- hexagonal pentatitanium trisilicide: DFT-r2SCAN second-highest principal plasma energy divided by the highest 0.72, α$_{sol}$ (flat surface) 45 %, daylight transmittance at a film thickness of 10 nm 23 %, plasmonic quality factor −ε$_1$/ε$_2$ at 633 nm 0.01, reflectance (633 nm) 57 %, reflectivity difference ΔR between polarisations at λ = 633 nm 9 points
- Cu$_5$Sn$_2$Te$_7$ (C2): DFT-r2SCAN second-highest principal plasma energy divided by the highest 1, α$_{sol}$ (flat surface) 66 %, daylight transmittance at a film thickness of 200 nm 0.00 %, plasmonic quality factor −ε$_1$/ε$_2$ at 555 nm 0.00, reflectance (555 nm) 28 %, reflectivity difference ΔR between polarisations at λ = 555 nm 0 points
- Sc$_3$Ir$_2$Cu (Cmmm): DFT-r2SCAN second-highest principal plasma energy divided by the highest 0.92, α$_{sol}$ (flat surface) 42 %, daylight transmittance at a film thickness of 10 nm 38 %, plasmonic quality factor −ε$_1$/ε$_2$ at 633 nm 0.38, reflectance (633 nm) 57 %, reflectivity difference ΔR between polarisations at λ = 633 nm 2 points
- TaB (Cmcm): DFT-r2SCAN second-highest principal plasma energy divided by the highest 1, α$_{sol}$ (flat surface) 42 %, daylight transmittance at a film thickness of 10 nm 23.6 %, plasmonic quality factor −ε$_1$/ε$_2$ at 555 nm 0.04, reflectance (555 nm) 54 %, reflectivity difference ΔR between polarisations at λ = 555 nm 1 points
- HfCu (Cmcm): DFT-r2SCAN second-highest principal plasma energy divided by the highest 0.98, α$_{sol}$ (flat surface) 40 %, plasmonic quality factor −ε$_1$/ε$_2$ at 1064 nm 0.26, reflectance (1064 nm) 65 %, reflectivity difference ΔR between polarisations at λ = 1064 nm 6 points
- SrNi2Ge (P63/mmc): r2SCAN+rVV10 second-highest principal plasma energy divided by the highest 1, α$_{sol}$ (flat surface) 43 %, daylight transmittance at a film thickness of 10 nm 39.2 %
- Mn$_3$Al$_5$ (I4/mmm): DFT-r2SCAN second-highest principal plasma energy divided by the highest 1, α$_{sol}$ (flat surface) 42 %, daylight transmittance at a film thickness of 10 nm 18 %, plasmonic quality factor −ε$_1$/ε$_2$ at 300 nm 0.21, reflectance (300 nm) 53 %, reflectivity difference ΔR between polarisations at λ = 300 nm 5 points
- CaSc3Ni8 (R3m): DFT-r2SCAN second-highest principal plasma energy divided by the highest 0.97, α$_{sol}$ (flat surface) 36 %, daylight transmittance at a film thickness of 10 nm 23 %, plasmonic quality factor −ε$_1$/ε$_2$ at 633 nm 0.42, reflectance (633 nm) 64 %, reflectivity difference ΔR between polarisations at λ = 633 nm 1 points
- TaCoB$_2$ (Pnma): DFT-r2SCAN second-highest principal plasma energy divided by the highest 0.98, α$_{sol}$ (flat surface) 43 %, daylight transmittance at a film thickness of 10 nm 27 %, plasmonic quality factor −ε$_1$/ε$_2$ at 555 nm 0.00, reflectance (555 nm) 48 %, reflectivity difference ΔR between polarisations at λ = 555 nm 7 points